DFT results

Compound, System, Method, Remark, Result
fcc Rh Σ7 (321)[-111] symmetrical tilt boundary containing Ta, "solute on the Rh site 2.4 Å away from the interface plane, boundary area of 0.81 nm² per solute atom", DFT (r2SCAN), this method missed its lab check, "ΔE_seg (bulk Rh substitutional reference, negative = exothermic segregation) 0.18 eV"
ruthenium at the coincidence-lattice interface of rhodium (111) with the nitrogen-terminated (0001) face of WC-type TaN, "1 solute per 1.00 nm², 16:13 surface unit cell match, twist angle 13.9°, TaN strain 1.5% and 1.5%", DFT (r2SCAN), "not checked against measurements; an idealized interface, with no sites tried inside the TaN", "E_seg at the most favorable segregation site, relative to a substitutional site in bulk Rh (negative if bound) -0.11 eV"
Ni at the coincidence boundary between Rh (111) and Ti (0001), "replacing one Rh atom 1.1 Å from the interface, one solute per 1.00 nm², 16:13 commensurate surface cells, twist angle 13.9°, in-plane strains of 1.6% and 1.6% in Ti", DFT (r2SCAN), "not checked against measurements; an idealized interface, with no sites tried inside the Ti; a lower structure may exist", "ΔE_seg (bulk Rh substitutional reference, negative = exothermic segregation) -0.15 eV"
Mo at the coincidence interface of Rh(111) with TiN(001), "one solute atom per 1.00 nm², matched at 16:11 surface cells, rotated by 4.3°, TiN strained by 2.4% and -0.8%", DFT (r2SCAN), "not checked against measurements; an idealized interface, with no sites tried inside the TiN", "E_seg at the most favorable segregation site, relative to a substitutional site in bulk Rh (negative if bound) -0.11 eV"
"Mg at the Rh/β-Si3N4 coincidence phase boundary, (111) plane of Rh against (0001) plane of β-Si3N4", "solute replacing the most open Rh atom, one per 1.56 nm², 25:3 surface-cell coincidence, 30° rotation, strain on Si3N4 2% and 2%", DFT (r2SCAN), "not checked against measurements; an idealized interface, with no sites tried inside the Si3N4", "ΔE_seg (bulk Rh substitutional reference, negative = exothermic segregation) -0.87 eV"